{"formula": "ZrO2", "sg": "C2/m", "case": "(100) surface, 19.0 Å film", "xc": "DFT-r2SCAN", "average nearest-neighbour interatomic distance [Å]": 2.005, "film thickness (nucleus to nucleus) [Å]": 17.26, "shortest nearest-neighbor distance [Å]": 1.908}
{"formula": "tetragonal NaYBi", "sg": "I4/mmm, tetragonal", "case": "Mg_Bi defect, 25% Mg", "xc": "DFT-r2SCAN", "density of electronic states g(E) within roughly 0.4 eV on either side of the Fermi level [states/eV per atom]": 0.598}
{"formula": "tetragonal Zn₃PbSn₂P₆", "sg": "P-4m2, tetragonal", "case": "Se_P defect (site 2 of 3), 1 in 12", "xc": "PET-OMAD-S (machine-learned potential)", "ΔE_sub [eV]": -0.22}
{"formula": "monoclinic Cu2GeS3", "sg": "Cc", "case": "(010) surface, 16.7 Å film", "xc": "HSEsol", "VBM depth below vacuum [eV]": 5.84}
{"formula": "C54 TiSi2", "sg": "Fddd", "case": "(100) surface, 3.6 Å film", "xc": "DFT (LDA)", "vacuum work function [eV]": 4.15, "experimental value": "TiSi2 (Fddd): work function = 4 eV (approximate mid-value of reported values)"}
{"formula": "LaYAl2O6", "sg": "R32", "case": "neutral O vacancy (6-fold site), 40-atom cell, from the pure elements", "xc": "DFT-PBEsol", "formation energy [eV]": 6.28}
{"formula": "hexagonal La₂O₃(0001) slab", "case": "6.0 Å film", "xc": "HSE06@PBE", "calculated minimum direct energy gap [eV]": 5.459, "experimental value": "La2O3 (C-form, Ia-3): optical gap = 5.6 eV (film, onset of strong absorption, UV absorption edge)"}
{"formula": "TiNbO4", "sg": "P-421m", "case": "neutral Ti-on-Nb antisite, 24-atom cell", "xc": "RPBE", "total spin moment m_s of the cell [μ_B]": 2.599, "maximum local spin moment [μ_B]": 0.363}
{"formula": "InGaSe2", "sg": "R3m", "case": "sheet, 2 layers", "xc": "PBE+D3(BJ)", "average nearest-neighbour interatomic distance [Å]": 2.571, "thickness between the outermost atoms [Å]": 13.27, "average layer spacing d_avg [Å]": 8.146}
{"formula": "Si2GeSn", "sg": "R3m", "case": "(11-20) surface, 4.1 Å film, hydrogen-capped", "xc": "DFT-PBEsol", "electron affinity χ [eV]": 3.05}
{"formula": "monoclinic Hf₃SSe₅", "sg": "Cm, monoclinic", "case": "free-standing 2D crystal, 2 layers", "xc": "HSE06@PBE", "electron affinity χ [eV]": 4.71}
{"formula": "hexagonal Ni₃InBi", "sg": "P-6m2, hexagonal", "case": "Ni_In⁰ defect, 30-atom cell", "xc": "DFT-PBE", "density of electronic states g(E) within roughly 0.4 eV on either side of the Fermi level [states/eV per atom]": 0.862, "degree of spin polarisation around E_F [%]": -5.91, "total spin moment m_s of the cell [μ_B]": 0.666, "maximum local spin moment [μ_B]": 0.367}